crystal, symmetry, case, theory, remark, result
Ni3Ga, I4/mmm, -, DFT (r2SCAN), -, cell length a 3.642 angstrom; unit-cell edge length c 6.669 angstrom; calculated density 9.229 g cm⁻³; mean nearest-neighbour distance 2.469 angstrom; shortest bond length from Ga to its first coordination sphere 2.469 angstrom; maximum first-shell Ga–neighbour separation r_max 2.575 angstrom
Be2Zn3Se3Te2, R3m, -, evGW@r2SCAN, -, computed bandgap 2.49 eV
Fe2Co3Ga, P-3m1, +3% biaxial strain in the (0001) plane, DFT-PBEsol, -, density of electronic states g(E) within roughly 0.4 eV on either side of the Fermi level 0.619 states/eV per atom; spin polarization P close to the Fermi level -37.94 %; highest spin magnetic moment among all atomic sites 2.812 μB; direction-averaged in-plane stress σ_ip (positive for tension) 12.11 GPa
VFe3, I4/mmm, -, DFT (r2SCAN), doubtful, formation energy -0.02 eV/atom